gas-phase dissociation Htriaz → (CH3)2CHNN + NHiPr, parent molecule: 1,3-diisopropyltriazene | CCSD(T)//ωB97X-D3(BJ) (remark: not checked against measurements) | D_0 1.98 eV